Computed values

PBEsol ΔSCF on r²SCAN geometries predicts that a carbon–fluorine defect pair (C_{O}–F_{O}) in alpha-alumina [R-3c, #167] (charge -3, atom: C with 5 Al at 1.89 to 2.07 Å, part of the defect) (remark: such values missed their lab check; less sure, as charge may have moved towards the hole) has a core-level C 1s binding-energy shift (relative to C on Al's site at charge +1) of -12.23 eV. r2SCAN gives Be on Si's site next to interstitial O in 4H-SiC [P63mc] (4H polytype, charge -1, Cs symmetry, local vibrational mode: the 4th highest of 4, mostly of atoms other than the defect's O and Be, in a phonon gap) (remark: its lab check passed, but had no case like this) a harmonic wavenumber of 654 cm-1. optB86b-vdW on r²SCAN geometries predicts that a substitutional calcium impurity at the silicon site in Ti3SiC2 (titanium silicon carbide) [P63/mmc, #194] (remark: not checked against measurements) has a solution energy (against bulk Ca and bulk Si) of 2.66 eV. r2SCAN predicts that a Ga atom (bonded to 4 O; 3.76 Å from the defect) at an O vacancy (charge 0; the missing O was bonded to 2 Ga and 1 Zn; nearest metals Ga at 1.2 Å, Ga at 1.5 Å, Zn at 2.7 Å, Ga at 3.5 Å and Zn at 3.6 Å) in a-Ga-Zn-O (cation ratio Ga:Zn = 2:1) (remark: such values missed their lab check; a learned potential made the glass; includes a lasting rearrangement of the glass) has a quadrupole coupling C_Q of ⁷¹Ga of 10.0 MHz and a field-gradient asymmetry η of 0.81.